DFT results

formula & symmetry & case & functional & remark & mean electron effective mass [m_e] \\
\hline
CsRbPtBi2 & Cmcm & - & PBEsol & - & 0.16 \\
Mg4Se2I3Br & Cm & - & rVV10 & doubtful & 0.38 \\
Te2Se & R3m & free-standing 2D crystal, 1 layer & r2SCAN+D4 & - & 0.11 \\
BeMg2TeSeS & Cm & - & r2SCAN+D4 & - & 0.42 \\
HfRe2S3Se2Te & Cm & - & rev-vdW-DF2 & - & 1.33 \\
La3LuO6 & Cm & - & r2SCAN+D4 & - & 1.52 \\
BiAsSe3 & R3m & - & mBEEF & - & 0.23 \\
CaTlI3 & P2_1/m & free-standing 2D crystal, 2 layers & vdW-DF-cx & - & 0.97 \\
CdZn3STe3 & Amm2 & - & PBEsol & - & 0.10 \\
CaZnAs & C2/m & - & r2SCAN+rVV10 & - & 0.39 \\
K2HgTe2 & C2/m & - & HISS & - & 0.32 \\
CrGe2F6 & P-1 & free-standing 2D crystal, 2 layers & BEEF-vdW & doubtful & 4.56 \\
HfZrS2Se2 & C2/m & sheet, 5 layers & rVV10 & - & 0.46 \\
Nb2Mo2O11 & R-3m & sheet, 2 layers & r2SCAN+D3(BJ) & - & 0.57 \\
Rb4HClBr2 & P2/m & - & r2SCAN & doubtful & 1.36 \\
YSiTe3 & P-31m & free-standing 2D crystal, 3 layers & LDA+SOC & - & 0.35 \\